Q: What does ωB97M-V//r²SCAN+rVV10 give for SiMe4 adsorbed on bare bixbyite Y2O3(111) (adsorbed as the whole molecule, 0.52 per square nanometre) (remark: not checked against measurements)?
A: The adsorption energy (negative if bound) is -0.84 eV.